| compound | system | method | remark | result |
|---|---|---|---|---|
| InGaZnO4 in the amorphous state | O atom (bonded to 1 In, 2 Ga and 1 Zn; 2.44 Å from the defect) at interstitial H (charge -1; as a hydroxyl; nearest metals Ga at 2.3 Å, Ga at 2.4 Å, Zn at 2.4 Å, In at 2.6 Å and Zn at 2.7 Å) | LAK on r²SCAN geometries | such values missed their lab check; a learned potential made the glass; it may ionize in a larger cell; metals trap two of the electrons, and in HSE06 such forms are almost never as stable as charge +1; includes a lasting rearrangement of the glass | quadrupole coupling C_Q of ¹⁷O -1.80 MHz |
| gaseous TaCl2(OEt) | name: dichloro(ethoxo)tantalum | ωB97M-V//ωB97X-D3(BJ) | spin-contaminated | Ta 5d share of the orbital emptied by vertical ionization 67 %; Ta 6s share of the orbital emptied by vertical ionization 29 %; root-mean-square radius of the orbital emptied by vertical ionization 1.5 Å |
| gas-phase dissociative electron attachment e⁻ + OsMe3 → OsMe2⁻ + CH3 | - | PBE0-D3(BJ)//ωB97X-D3(BJ) | not checked against measurements | thermochemical threshold energy at 0 K 1.73 eV |
| adsorbate-free Mo (110) facet | Cl atom (in Cl3MoO; bonded to Mo, and to 2 Mo of the surface; one of 2 alike) of the adsorbed product of the step MoOCl4 → MoOCl3* + Cl*, at a coverage of 0.89/nm² | r²SCAN+rVV10 | the product may have lower forms | bond length Cl-Mo 2.55 Å; shortest bond length Cl-Mo (to the surface) 2.58 Å; longest bond length Cl-Mo (to the surface) 2.66 Å; height above the adsorbate-free surface's top heavy atom 2.3 Å |